CeCo4B4-type Rh4YB4, r2SCAN lattice parameters and atomic positions
functional: HSE06
product ρλ of resistivity and mean free path (constant mean free path, along a): 12.8 ×10⁻¹⁶ Ω m²
product ρλ of resistivity and mean free path (constant mean free path, along c): 17.2 ×10⁻¹⁶ Ω m²
product ρλ of resistivity and mean free path (constant mean free path, from the conductivity's mean over directions): 14.0 ×10⁻¹⁶ Ω m²

amorphous Al2O3 with 7.2 F per nm², ligand transfer F* + Hhfac → hfac* + HF, which hands hfac to a top Al atom (originally bonded to 2 O and 2 F), 1.11 nm² cell
functional: HSE06-D3(BJ)//r2SCAN+rVV10
remark: not checked against measurements; one patch of a glass that a learned potential made; the surface is metastable, as it has a lower form
adsorption energy before reaction (negative if bound): -1.26 eV
reaction energy (from the separated reactants to the separated products): -0.30 eV
reaction energy (from the separated reactants to the adsorbed products, before desorption): -0.53 eV
desorption energy of the gaseous product: 0.23 eV
reaction energy (from the separated reactants to the separated products, in the surface's lowest form found): -0.55 eV